## Pca2_1 HfO2 (100) slab in vacuum (6 cation layers), polar c direction, ε∥ = +1.5% (biaxial), both faces bare
r²SCAN+rVV10 results
remark: not checked against measurements
σ11 for bulk material strained to match the film (axis 1 along the 5.09 Å in-plane cell edge, tension positive): 6.83 GPa
bulk in-plane stress normal to the 5.09 Å cell axis at the film's strain (negative if compressive): 7.06 GPa
magnitude of σxy in the identically strained bulk (x along the 5.09 Å cell edge, y in-plane): 0.01 GPa

## SrPd2Ge2 (space group I4/mmm, No. 139), r2SCAN-relaxed structure
PBEsol + Boltzmann transport with a constant mean free path results
remark: not checked against measurements
[ρ(B) − ρ(0)]/ρ(0) (orbital, B ⊥ J, mean of three axes, Bλ = 100 T nm): 1.4 %
[ρ(B) − ρ(0)]/ρ(0) (orbital, B ⊥ J, mean of three axes, Bλ = 1000 T nm): 36 %
three-axis-averaged longitudinal orbital magnetoresistance at Bλ = 100 T·nm: 0.79 %
three-axis-averaged longitudinal orbital magnetoresistance at Bλ = 1000 T·nm: 17 %

## pristine Al(111), surface Al atom (bonded to 2 Al, and to C, N and Si of the adsorbate; 2.1 Å above the adsorbate-free surface's top heavy atom) beside the adsorbed product of the step SiMe3* → SiMe2* + Me* (earlier: SiMe3(NMe2) dissociates at its bond to NMe2), θ = 0.91 nm⁻²
r²SCAN+rVV10 results
remark: the product may have lower forms
length of the shortest aluminum–aluminum bond: 2.76 Å
Al-Al bond length (max): 3.02 Å
d(Al–C_ads): 1.98 Å
d(Al–N_ads): 2.00 Å
d(Al–Si_ads): 2.50 Å

## non-crystalline SiO2 with 4.1 surface OH groups per square nanometer, reaction [C2H3O2]* + Ru(EtCp)2 → EtCp* + [C2H3O2]Ru(EtCp) (Ru(EtCp)2 = bis(ethylcyclopentadienyl)ruthenium) at a full inhibitor layer of acetic acid (bound by AcOH + OH* → C2H3O2* + H2O; 3.4 per nm²), at a gas pressure of 10 Pa, in a 1.45 nm² simulation cell
transition-state theory on optB88-vdW//r²SCAN+rVV10 results
remark: not checked against measurements; from a constrained structure, not a true saddle; one patch of a glass that a learned potential made; the slab has a lower form; with estimated vibrations
log10 of the site-normalized net reaction rate in s⁻¹ at 150 °C, with competing channels neglected: -28.2
log10 of the site-normalized net reaction rate in s⁻¹ at 250 °C, with competing channels neglected: -22.3
log10 of the site-normalized net reaction rate in s⁻¹ at 350 °C, with competing channels neglected: -18.7

## isolated neutral Co–Ni atom pair, minimum-energy electronic state among those found
scalar-relativistic r²SCAN results
energy separation of the two lowest-lying electronic configurations found at an internuclear distance of 1.4 Å: 0.40 eV
energy separation of the two lowest-lying electronic configurations found at an internuclear distance of 1.5 Å: 0.15 eV
energy separation of the two lowest-lying electronic configurations found at an internuclear distance of 1.6 Å: 0.04 eV
energy separation of the two lowest-lying electronic configurations found at an internuclear distance of 1.8 Å: 0.01 eV
energy separation of the two lowest-lying electronic configurations found at an internuclear distance of 2 Å: 0.01 eV

## [Ru(CH2N5)(H2O)5]⁺ cation in water, octahedral, singlet, ligand bound by 1 ring N; ligand, in any protonation state: 5-aminotetrazolate
B3LYP-D4/C-PCM with no outer waters results
Ru–N(ring) bond length: 1.992 Å
shortest Ru–OH2 bond length: 2.135 Å
longest Ru–O(aqua) distance: 2.196 Å

## InGaZnO4 (space group P2/m, No. 10), H–O defect pair (H_i–O_i), Ga and Zn ordered in rows, charge 0, spin 1/2, about C1 symmetry, nucleus: H with 1 O at 0.97 Å, part of the defect, 2.7 Å from the atom with the most spin
DD-PBE0 on HSE06 geometries results
remark: this charge is never the stable one
isotropic ¹H HFCC a_iso: -9.31 MHz
¹H dipolar hyperfine coupling T (A∥ = a_iso + 2T): 7.80 MHz
atomic spin population (Voronoi partitioning): 0.003 electrons

## Si(NiPr2) → Si + NiPr2 (gas phase)
r²SCAN-D4//ωB97X-D3(BJ) results
remark: not checked against measurements
bond dissociation energy D_0: 3.73 eV

## Cu substituting for one Al atom at a depth of 2.7 Å in Al-terminated γ-TiAl(110), (hkl) based on the 4-atom cell
BEEF-vdW on rescaled rev-vdW-DF2 geometries results
remark: the same calculation in rev-vdW-DF2 missed its lab check on pure metals
substitution energy E_sub (Cu on the Al site, elemental solid reference states): 0.69 eV
impurity segregation energy, E(this site) − E(same site type 5.5 Å deep): -0.05 eV

## Si(100)-(2×1):Cl with one Cl on each dimer atom, etch step (*Si)2(*SiCl)Si• + F2(g) → (*Si)2(*SiCl)SiF + F(g) (the dangling bond taking F from F2), surface unit cell of 1.18 nm²
r²SCAN+rVV10 results
remark: other bonds change too
zero-point vibrational energy correction to the overall reaction energy, separated reactants to separated products: 0.01 eV

## monoclinic ZrO2 (space group P2_1/c, No. 14), Si at the Zr position, total magnetic moment 1 μB for q = +1 and 0 μB for q = 0, metastable configuration at q = +1
HISS results
remark: such values missed their lab check
emission linewidth at 0 K for electron capture by the +1 charge state: 0.66 eV

## amorphous In-Ga-Zn oxide (In:Ga:Zn = 1:3:2), O atom (of a hydroxyl; neighbours Ga at 1.88 Å (which has 4 O), Zn at 1.97 Å (4 O), Zn at 2.39 Å (5 O); H at 0.981 Å; 0.98 Å from the defect) at interstitial H (charge +1; as a hydroxyl; nearest metals Ga at 2.3 Å, Zn at 2.4 Å, Zn at 2.7 Å, Zn at 2.7 Å and Ga at 3.2 Å)
r²SCAN with a full core hole results
remark: such values missed their lab check; a learned potential made the glass
O K-edge onset energy relative to that of the same atom in the defect-free cell: 2.15 eV
O K-edge XAS spectral centroid relative to that of the same atom in the absence of the defect: 0.78 eV

## surface reaction CH2CHCHCH2_ads → CH2CHCCH2_ads + H_ads on single-crystal Ir(211)
r²SCAN+rVV10//rev-vdW-DF2 results
remark: not checked against measurements
energy of reaction with all species adsorbed separately: 0.10 eV

## Si0.5Ge0.5(100)(2×1) at 1 ML H coverage (one H on each dimer atom), reaction Ge2H6 → GeH2(GeH3)* + H* (opening one of the surface's Si-Ge bonds), 1.22 nm² surface unit cell
r²SCAN+rVV10 results
remark: one random arrangement of the alloy
Ge-Ge separation at the saddle point (bond formed in the reaction): 3.69 Å
dTS(H–Si) of the bond formed in the reaction: 1.71 Å
Ge–H separation at the saddle point for the bond that breaks: 1.62 Å
Ge–Si separation at the saddle point for the bond that breaks: 3.48 Å
lower bound on the imaginary frequency of the transition state: 92 cm-1

## bare TiN(100), reaction RuO4 → RuO3* + O* at a full inhibitor layer of pyrrole (bound by pyrrole → C4H4N* + ½ H2; 3.9 per nm²), less one molecule per cell,, 1.78 nm² cell, gas at 10 Pa
transition-state theory on optB88-vdW//r²SCAN+rVV10 results
remark: not checked against measurements; an unconfirmed saddle; other bonds change too; the inhibitors move aside, over an unknown barrier; with estimated vibrations
log10 of the back-reaction rate constant in s⁻¹ at 250 °C: -7.9

## gaseous Nb(NH2)3, name: triamidoniobium
ωB97M-V//ωB97X-D3(BJ) results
positive-ion energy change on relaxing from the neutral's geometry: -0.77 eV